HSE06 predicts that NaAgO2 [C2/m] has a cell volume per atom of 13.2 Å³ per atom.
r2SCAN predicts that Co3Cu [I4/mmm] has a cell volume per atom of 11.0 Å³ per atom.
MACE-MPA-0 (machine-learned potential) gives GeSi7 [P-43m] (uniaxially strained by +1.2% along [111]) an energy difference ΔE with respect to the unstrained lattice of 1.395 meV atom⁻¹ and a σ (uniaxial, tension positive) of 1.786 GPa.
PET-OMat-S (machine-learned potential) gives MgPd2In [Fm-3m] a minimum optical phonon frequency ω_min at the Γ point (imaginary modes negative) of 97.22 cm⁻¹.
MACE-MPA-0 (machine-learned potential) gives LaGa2Ge2 [P-3m1] a Voigt–Reuss–Hill shear modulus of 22.77 GPa, an E_Hill of 60.30 GPa, a single-crystal elastic constant C11 of 90.54 GPa, a single-crystal elastic constant C12 of 42.76 GPa, a single-crystal elastic constant C13 of 40.68 GPa and a single-crystal elastic constant C33 of 85.47 GPa.
r2SCAN predicts that CaCuAl [I4/mmm] has a cell volume per atom of 21.6 Å³ per atom.
BEEF-vdW gives BiFeO3 [R-3c] a total magnetic moment per atom of 0.78 μ_B/atom. In experiments on BiFeO3 (perovskite), the saturation moment per atom is 0.01 μB (in a saturating field, 5 K, weak ferromagnetism of canted antiferromagnet, epitaxial film, SQUID magnetometry).
HSE06 predicts that CsYS2 [R3m] has a calculated VBM–CBM gap of 3.27 eV.